r2SCAN+rVV10 gives Zn substituting for Co in Mg2CrCo3S8 (R-3m) (1 in 6) (remark: not the ground state; doubtful: the moment doesn't fit the electron count, so bands are partly filled on this k-mesh) a net spin moment of the cell of 5.222 μB and a largest spin moment on one atom of 2.774 μB.
r²SCAN gives Sr_Y (6-fold site) in X2-Y2SiO5 (C2/c) (1 in 8) a net spin moment of the cell of 1 μB and a largest spin moment on one atom of 0.463 μB.
PBEsol gives P_Se in orthorhombic Na3NbS2Se2 (Fmm2) (1 in 8) (remark: doubtful: the moment doesn't fit the electron count, so bands are partly filled on this k-mesh) a net spin moment of the cell of 0.847 μB and a largest spin moment on one atom of 0.253 μB.
TASK gives H_i× in rhombohedral KICl2 (R-3m) (28-atom cell) a net spin moment of the cell of 1 μB and a largest spin moment on one atom of 0.459 μB.
r2SCAN+rVV10 gives Nb_W (next to 6 Se) in trigonal ordered W0.75Mo0.25Se0.75Te1.25 (P3m1) (1 in 9) (remark: doubtful) a net spin moment of the cell of 0.134 μB and a largest spin moment on one atom of 0.035 μB.
PBEsol predicts that Se_Br in rhombohedral KSrBr3 (R-3) (16.7% Se) has a net spin moment of the cell of 1 μB and a largest spin moment on one atom of 0.730 μB.
r2SCAN+D3(BJ)-ATM gives Cd_Hg in monoclinic CuHgF5 (C2/m) (1 in 4) a net spin moment of the cell of 0.000 μB and a largest spin moment on one atom of 1.161 μB.
r2SCAN+rVV10 predicts that Ti_Ga in orthorhombic ordered Sc0.25Ga0.5Al0.25N (Cmmm) (1 in 8) has a net spin moment of the cell of 0.969 μB and a largest spin moment on one atom of 0.595 μB.
LDA gives N_i× in rhombohedral YScN2 (R3m) (48-atom cell) a net spin moment of the cell of 0.972 μB and a largest spin moment on one atom of 0.272 μB.
LDA predicts that Rh_Pb in tetragonal PbTiO3 (P4mm) (1 in 8) has a net spin moment of the cell of 1.002 μB and a largest spin moment on one atom of 0.684 μB.
LDA gives Sn_Bi in monoclinic YBiO3 (C2/c) (1 in 8) a net spin moment of the cell of 1 μB and a largest spin moment on one atom of 0.398 μB.
PBEsol gives Va_Ga× (site 5 of 6) in rhombohedral InGa6P7 (R3m) (42-atom cell) a net spin moment of the cell of 0.984 μB and a largest spin moment on one atom of 0.155 μB.
TASK gives a neutral Bi-on-Se antisite (site 5 of 6) in KP2BiSe6 (P21) (40-atom cell) a net spin moment of the cell of 1 μB and a largest spin moment on one atom of 0.419 μB.
r²SCAN predicts that Va_Sc× (site 3 of 3) in monoclinic YSc3In2N6 (C2) (36-atom cell) has a net spin moment of the cell of 3 μB and a largest spin moment on one atom of 0.403 μB.
r²SCAN gives Cu_Zn (site 5 of 5) in monoclinic ordered Mg0.125Zn0.875S0.125Se0.875 (Cm) (14.3% Cu) (remark: doubtful) a net spin moment of the cell of 0.452 μB and a largest spin moment on one atom of 0.167 μB.
r2SCAN+rVV10 gives a neutral Ga vacancy (site 3 of 3) in Ga3AlN3P (Pm) (32-atom cell) a net spin moment of the cell of 1 μB and a largest spin moment on one atom of 0.318 μB.
PBEsol predicts that Va_As× (next to 4 Al) in orthorhombic ordered In0.25Al0.75P0.5As0.5 (Amm2) (32-atom cell) has a net spin moment of the cell of 1 μB and a largest spin moment on one atom of 0.069 μB.
AM05 gives a neutral Zn vacancy in RbKZnGe (Amm2) (32-atom cell) (remark: doubtful) a net spin moment of the cell of 0.000 μB.
SOGGA gives Zn_Cu in tetragonal BeCu2I4 (I-42m) (1 in 10) a net spin moment of the cell of 0.992 μB and a largest spin moment on one atom of 0.289 μB.
r2SCAN+D3(BJ) predicts that S_Cl (14-fold site) in trigonal YH6Cu3O6Cl3 (P-3m1) (1 in 6) (remark: not the ground state; doubtful: the run may have ended in a false, metastable or unconverged electronic or spin state) has a net spin moment of the cell of 7 μB and a largest spin moment on one atom of 0.715 μB.
HSE06 predicts that a neutral P vacancy in Na2Li2SrP2 (R-3m) (49-atom cell) (remark: doubtful) has a net spin moment of the cell of 1 μB.
r²SCAN predicts that Pd_Br× in tetragonal K5PdO2Br (P4/mmm) (36-atom cell) has a net spin moment of the cell of 1 μB and a largest spin moment on one atom of 0.121 μB.
PBEsol gives As substituting for O (next to 2 Ge and 1 Pd) in a sheet of Pd2GeO6 (1 in 30) a net spin moment of the cell of 1 μB and a largest spin moment on one atom of 0.313 μB.
PBEsol predicts that Re_Si in hexagonal SiO2 (P6_322) (8.33% Re) has a net spin moment of the cell of 1 μB.